r²SCAN gives tetragonal Rh2GaBi in P4/nmm, #129 a density of 10.12 g/cc, a formation energy with respect to competing phases of 63 meV per atom, an E_coh of 4.40 eV atom⁻¹ and a density of states at the Fermi level of 0.28 per eV per atom.
r²SCAN predicts that the (10-1) facet of N-wollastonite (YSiO2N) in C2/c, #15 has an ionization energy of 6.35 eV.
r2SCAN+rVV10 predicts that MgSb6 in C2/m has an atomic volume of 36.2 Å³/atom.
r²SCAN predicts that rhombohedral Al3RuO6 in R-3, #148 has an incompressibility of 255 GPa.